DFT results

| Crystal | Symmetry | Method | Result |
|---|---|---|---|
| La6Y3Ni | Cmcm | GGA-PBE | ρ 5.86 g cm⁻³; signed distance to the hull of all other phases (positive above) 29 meV per atom; cohesive energy E_c 4.34 eV per atom; total density of states (TDOS) at E_F 1.70 per eV per atom |
| CsF₆Mn₂ | #227 | r2SCAN+U | volume per atom 16.5 Å^3/atom |
| F₄SrTh | #140 | r²SCAN | ρ 6.47 g cm⁻³; cohesive energy E_c 5.62 eV per atom; total density of states (TDOS) at E_F 0.071 per eV per atom |
| Na2Pd | P4/nmm | GGA-PBE | ρ 3.47 g cm⁻³; signed distance to the hull of all other phases (positive above) 133 meV per atom; cohesive energy E_c 1.91 eV per atom; total density of states (TDOS) at E_F 0.22 per eV per atom |
| CsRbTc2I6 | Fm-3m | HSE | theoretical energy gap 1.94 eV |
| F₇Pb₂Y | #79 | r2SCANh | theoretical energy gap 5.64 eV |
| Nd2ZnAl | Fm-3m | r²SCAN | modulus of rigidity 32 GPa; Young modulus 80 GPa |
| BiCaCs | #62 | HSE | theoretical smallest valence-to-conduction band separation at the same k-point 1.62 eV |